Task: estimate the PBEsol result for the band of the bend of OH bonded to Si (the highest in wavenumber of 3 such; 2 modes per cell) on a-Si2N2O with 1.7 NH2, 3.4 OH and 3.4 NH surface sites per nm² (cell area 1.2 nm²) (remark: not checked against measurements; one small patch, and a learned potential made the glass; rough, from few k-points).
Answer: in-plane infrared intensity Ix + Iy per cell 150 km/mol

Task: estimate the PBE0-D3(BJ)//ωB97X-D3(BJ) result for electron-impact cracking of CdCl2 gas to CdCl⁺ + Cl + 2e⁻ (remark: not checked against measurements).
Answer: thermochemical threshold Eth(0 K) 12.50 eV

Task: estimate the ωB97M-V//ωB97X-D3(BJ) result for the gas-phase dissociative electron attachment e⁻ + NiCl2(OMe2) → NiCl(OMe2) + Cl⁻ (remark: not checked against measurements).
Answer: thermochemical threshold Eth(0 K) -0.23 eV

Q: What does PBEsol on rescaled r²SCAN geometries give for a free-standing 0.72 nm thick (100) film of cubic NiAl (nickel monoaluminide) [#221] (5 atomic layers thick, Al-terminated top and bottom, top side covered with 6.1 ordered F adatoms per nm², current in the [010] direction at 300 K) (remark: not checked against measurements; for the clean film: a slightly lower magnetic state may exist)?
A: The fraction of the adsorbate-free film's ballistic conductance along the same lattice direction is 0.635.

Task: estimate the HSE06+D3(BJ)//r²SCAN+rVV10 result for Ru_4 cluster on monolayer WSe2 (not reacted with the substrate) (remark: the same calculation in r2SCAN+rVV10 missed its lab check).
Answer: energy of the heaped or upright form less the flat-lying form -0.25 eV

Q: What does transition-state theory with Eckart tunneling on ωB97M-V//ωB97X-D3(BJ) give for the gas-phase ligand exchange Cu(acac)2 + SiH2Cl2 → CuH(acac) + SiHCl2OC(CH3)(CHC(CH3)(O)) (acac: acetylacetonate) (remark: not checked against measurements)?
A: The log10 of the high-pressure-limit rate constant (cm³ molecule⁻¹ s⁻¹) at 100 °C is -22.4, the log10 of the high-pressure-limit rate constant (cm³ molecule⁻¹ s⁻¹) at 200 °C is -21.0, the log10 of the high-pressure-limit rate constant (cm³ molecule⁻¹ s⁻¹) at 300 °C is -20.0 and the log10 of the high-pressure-limit rate constant (cm³ molecule⁻¹ s⁻¹) at 400 °C is -19.4.

Task: estimate the B3LYP-D4/C-PCM with no outer waters result for [Al(C7H3NO4)(H2O)3]⁺(aq) (octahedral, singlet, ligand bound by 2 carboxyl O and 1 ring N; ligand, in any protonation state: dipicolinate).
Answer: highest harmonic frequency 3805 1/cm

Q: What does detailed balance with unit sticking on rev-vdW-DF2 give for SiH3N(CH3)2 adsorbed on Si-terminated TiSi2(111) (Strukturbericht C54) (remark: this method missed its lab check on binding energies; some starts fell apart, so it may be short-lived)?
A: The log10 of the rate constant for desorption in s⁻¹ at 200 °C is 7.6, the log10 of the rate constant for desorption in s⁻¹ at 300 °C is 9.4 and the log10 of the rate constant for desorption in s⁻¹ at 400 °C is 10.7.

Task: estimate the transition-state theory on optB88-vdW//r²SCAN+rVV10 result for the reaction O-H* + Ru(EtCp)(dmpd) → O-Ru(EtCp)* + Hdmpd (Ru(EtCp)(dmpd) = (2,4-dimethylpentadienyl)(ethylcyclopentadienyl)ruthenium) at a full inhibitor layer of butylphosphonic acid (bound by BuPO3H2 + OH* → PC4H10O3* + H2O; 3.4 per nm²), less one molecule per cell, on amorphous SiO2 with 4.1 OH per 100 Å² of surface (supercell area 1.45 nm², p_gas = 10 Pa) (remark: not checked against measurements; an unconfirmed saddle; one patch of a glass that a learned potential made; the slab has a lower form; with estimated vibrations).
Answer: common logarithm of the forward reaction rate coefficient (per second, from the adsorbed state) at 250 °C -0.9

Q: What does scalar-relativistic MP2 give for an isolated neutral F–La atom pair (lowest-energy state found, with respect to the isolated atoms) (remark: not checked against measurements; the basis may hold a barely bound electron too tightly)?
A: The interaction energy at a separation of 0.35 Å is 2546.8 eV.

Q: What does r²SCAN give for Sb on Cu's site at the coherent twin boundary on (111) in cubic Cu (copper) [#225]?
A: The QTAIM charge of Sb in the site adjacent to the fault plane is 0.08 e, the dNN(Sb), site closest to fault plane is 2.606 Å, the QTAIM charge of Sb at a site remote from the fault is 0.08 e, the nearest-neighbor distance of Sb far from the fault is 2.606 Å and the V_rel (far from the fault) is 11.6 Å3.

Task: estimate the B2GP-PLYP-D3(BJ)//ωB97X-D3(BJ) result for the electron-attachment-induced cleavage of vapor-phase ZnFI into neutral ZnI and the atomic fluorine anion (remark: not checked against measurements).
Answer: thermochemical threshold Eth(0 K) 1.70 eV

Task: estimate the HSE06 result for Zn/Ta co-substituted wurtzite AlN with cation-site fractions of 25% Zn and 12.5% Ta (σ = 0, single SQS configuration, Al30Zn12Ta6N48) (remark: this method missed its lab check).
Answer: calculated energy gap (counting any defect levels) 2.42 eV

Task: estimate the ωB97M-V//PBE0-D3(BJ) result for the gas-phase reaction InH2(NiPr2) → InH + HNiPr2 (remark: not checked against measurements).
Answer: ΔH_298K for the reaction 18.2 kJ/mol, ΔG_rxn at 298 K and 1 bar -26 kJ/mol, ΔG_rxn at 500 K and 1 bar -57 kJ/mol and ΔG_rxn at 700 K and 1 bar -86 kJ/mol

Q: What does PBE0-D3(BJ) on r²SCAN+rVV10 geometries give for one triplet O2 molecule in Si30C10O55H30 supercell representing OSG (SiCOH) with 1 terminal methyl per 3 Si (lowest-energy site in one cell, centered 2.71 Å from the nearest atom of the pristine glass, shortest contact O–H 2.76 Å) (remark: not checked against measurements; the glass is a bond-switching model; the search can miss sites where the gas takes an electron or reacts)?
A: The energy of solution from the gas phase (negative if energetically favourable) is -0.19 eV.

Task: estimate the ωB97M-V//ωB97X-D3(BJ) result for the gas-phase dissociation AlH2(OtBu)⁺ → AlH(OtBu) + H⁺ (remark: not checked against measurements).
Answer: ΔE of dissociation at 0 K 7.82 eV